Calculated properties

Formula  Symmetry  System  Method  Remark  Surface energy per unit area [J m-2]
LaNiCuSn₂(103) surface  #129  no spin  r²SCAN  -  1.1
Ga₄GeSb₂Te(211) surface  #121  -  r²SCAN  -  0.7
Ag₃Au₃In(101̄0) surface  #176  -  r²SCAN  -  0.9
BiAlTeO₆(0001) surface  #149  -  r²SCAN  -  0.8
ScPd  Pm-3m  (211) surface  r2SCAN+rVV10  -  1.7
GaAl₂N₃(100) surface  #36  -  r²SCAN  -  2.2
Li₁₅AgTa₁₆O₄₈(001) surface  #2  -  r²SCAN  -  0.6
HfNiAu(211) surface  #107  no spin  r²SCAN  -  2.0
NaMnCl₄(715̄) surface  #15  -  r2SCAN+rVV10  perhaps lowered by a distortion  0.2
Pt₂Au₁₃(112) surface  #2  -  r²SCAN  -  1.0
RhSi₁₅C₁₆(201̄) surface  #8  -  r²SCAN  may be polar  2.8
zinc-blende cadmium selenide(001) surface  -  -  r²SCAN  -  0.5